Calculated properties

Zr<sub>2</sub>TiSe<sub>3</sub>Te<sub>3</sub> [Cm], ultrathin sheet, 2-layer stack by HSE06+D3(BJ) -> electronic density of states near the Fermi level (within about 0.2 eV) 0.116 states/eV per atom
ZrS2 [R-3m], sheet, 2 layers by PET-OMat-S+D3(BJ) (machine-learned potential) -> energy of cleavage 0.4 J m-2
GaAlAsSb [Pmm2], (010) surface, 18.8 Å film by r2SCAN+D4+SOC (remark: doubtful: it includes the strain energy of another functional's geometry) -> specific surface energy 0.8 J m-2
Cd<sub>2</sub>HgSe<sub>3</sub> [R3], neutral Cd vacancy (V<sub>Cd</sub>) (site 2 of 2), 24-atom host supercell, chemical potentials taken from the elemental phases by SCAN+rVV10 (remark: doubtful: it includes the strain energy of another functional's geometry) -> formation energy 3.5 eV
Pt<sub>2</sub>Cu<sub>3</sub>(001) surface [P4<sub>2</sub>/m], d<sub>slab</sub> = 7.6 Å by r²SCAN -> electronic density of states near the Fermi level (within about 0.2 eV) 0.695 states/eV per atom
stibnite Sb2S3 [Pnma], sheet, 1 layer by DFT-LDA -> electron effective mass 0.19 m_0
Ba<sub>3</sub>Au<sub>2</sub>Zn<sub>2</sub>P<sub>4</sub> [P-3m1], Ag on the Zn site (Ag<sub>Zn</sub>), 1-in-8 replacement by r2SCAN+SOC -> electronic density of states near the Fermi level (within about 0.4 eV) 0.090 states/eV per atom
BaSrCu<sub>2</sub>Ge<sub>6</sub> [Amm2] by MACE-MPA-0 (machine-learned potential) -> transverse elastic wave velocity in the polycrystal 1.832 km/s, θ<sub>D</sub> from elastic constants 220.2 K
Nb<sub>4</sub>Mn<sub>5</sub>Al(110) surface [P4/mmm], d<sub>slab</sub> = 4.3 Å by r²SCAN -> electronic density of states near the Fermi level (within about 0.2 eV) 0.767 states/eV per atom, degree of spin polarisation around E<sub>F</sub> -31.91 %, largest local spin magnetic moment μ<sub>spin</sub> 2.874 μB
Nb8Fe [Fmmm] by GGA-PBEsol -> electronic density of states near the Fermi level (within about 0.2 eV) 0.982 states/eV per atom
Mg<sub>2</sub>SiO<sub>4</sub> (magnesium orthosilicate) [P-3m1] by DFT-LDA -> E<sub>f</sub> -3.2 eV atom⁻¹ [expt.: Mg2SiO4 (forsterite, Pnma): formation enthalpy = -2177 kJ/mol (298.15 K)]
Zr<sub>2</sub>MnZn [P4/mmm], neutral Mn vacancy (V<sub>Mn</sub>), 32-atom host supercell, chemical potentials taken from the elemental phases by r2SCAN+rVV10 -> formation energy 0.8 eV
LaAuZn<sub>2</sub>Si(010) surface [Imm2], d<sub>slab</sub> = 12.7 Å by GGA-PBEsol -> electronic density of states near the Fermi level (within about 0.2 eV) 0.443 states/eV per atom
Y<sub>4</sub>ScS<sub>4</sub>(100) surface [I4/m], d<sub>slab</sub> = 8.4 Å by r²SCAN -> specific surface energy 0.9 J m-2
CaPSe<sub>3</sub>(110) surface [P2<sub>1</sub>/c], d<sub>slab</sub> = 9.0 Å by GGA-PBEsol -> ionisation energy 5.3 eV
CsMgI3 [P63/mmc], Te substituting for I, 1 in 18 by r²SCAN -> a-axis lattice constant 8.318 Å, c lattice constant 7.035 Å, mean distance between the dopant and its 2 nearest neighbours 2.867 Å, ΔV/V (per-atom volumes) 0.075 %
Ca<sub>2</sub>SnSiO<sub>6</sub> [C2/m] by MACE-MPA-0 (machine-learned potential) (remark: doubtful: the cell and its end members may not have kept one structure) -> E<sub>mix</sub> (ref. CaSnO<sub>3</sub> and CaSiO<sub>3</sub>, both Cmcm) 41.41 meV per atom
GaSF [R3m] by rVV10 -> V/N 19 A^3/atom
BaRhB [P4/nmm], Ag on the Rh site (Ag<sub>Rh</sub>), 1-in-8 replacement by SOGGA11 -> electronic density of states near the Fermi level (within about 0.4 eV) 0.660 states/eV per atom
YSc<sub>6</sub>Se<sub>8</sub> [I4/mmm], Cl on the Se site (Cl<sub>Se</sub>) (6-fold site), 1-in-16 replacement by DFT-LDA -> electronic density of states near the Fermi level (within about 0.4 eV) 0.472 states/eV per atom
Ra2IBr7 [P1] by PET-MAD-S 1.6 (machine-learned potential) -> compression modulus 14 GPa
HfZr<sub>3</sub> [Pmm2], neutral Zr vacancy (V<sub>Zr</sub>) (site 3 of 3), 32-atom supercell by r2SCAN+SOC -> electronic density of states near the Fermi level (within about 0.4 eV) 0.950 states/eV per atom
Ti6CuTe2 [P-62m], (10-10) surface, 18.3 Å film by HISS -> work function φ 3.8 eV
Hf<sub>3</sub>Ti<sub>2</sub>S<sub>4</sub>Se<sub>6</sub>, ultrathin sheet by r²SCAN -> a-axis lattice constant 3.646 Å, b 15.86 Å, vertical height h between the lowest and highest atoms 3.207 Å
MgScInS<sub>4</sub> [Imma], Sb on the S site (Sb<sub>S</sub>) (next to 1 In, 2 Mg and 1 Sc), 1-in-16 replacement by r²SCAN -> substitution energy 3.6 eV
Ca<sub>2</sub>W<sub>2</sub>N<sub>5</sub>(001) surface [C2/m], d<sub>slab</sub> = 5.7 Å by GGA-PBEsol -> specific surface energy 0.9 J m-2
PdTl<sub>2</sub>Br<sub>4</sub>Cl<sub>2</sub> [I4/mmm] by HSE -> E<sub>f</sub> -0.7 eV atom⁻¹
Nb3WSi2C6 [P3m1], Mo substituting for Nb (site 1 of 3), 1 in 9 by r²SCAN -> a-axis lattice constant 3.221 Å, c lattice constant 16.85 Å, mean distance between the dopant and its 4 nearest neighbours 2.003 Å, ΔV/V (per-atom volumes) -0.705 %
Sc<sub>4</sub>AsTe<sub>3</sub>Se [Cm] by GGA-PBEsol -> electronic density of states near the Fermi level (within about 0.4 eV) 0.355 states/eV per atom, G<sub>H</sub> 37.51 GPa, isotropic Young's modulus in the Voigt–Reuss–Hill (VRH) scheme 92.36 GPa, maximum phonon frequency at Γ (simulation cell) 248.1 cm-1, E<sub>mix</sub> (ref. Sc<sub>4</sub>AsSe<sub>4</sub> and Sc<sub>4</sub>AsTe<sub>4</sub>, both I4/m) 18.32 meV per atom, Voigt-Reuss-Hill Poisson ratio ν<sub>VRH</sub> 0.231
Lu<sub>6</sub>Al<sub>2</sub>N [Fm-3m] by GGA-PBEsol -> electronic density of states near the Fermi level (within about 0.4 eV) 0.703 states/eV per atom, G<sub>H</sub> 51.59 GPa, isotropic Young's modulus in the Voigt–Reuss–Hill (VRH) scheme 125.7 GPa, elastic modulus C<sub>11</sub> 131.5 GPa, elastic modulus C<sub>12</sub> 45.99 GPa, elastic modulus C<sub>44</sub> 58.50 GPa
TlI3 [Pnma], (010) surface, 15.5 Å film by HSE -> computed electronic band gap 2.5 eV
YSc<sub>6</sub>Se<sub>7</sub>S [Pmm2], distant pair by HISS (remark: doubtful: it includes the strain energy of another functional's geometry) -> pairwise interaction energy ΔE<sub>int</sub> (positive = repulsive) 0.391 eV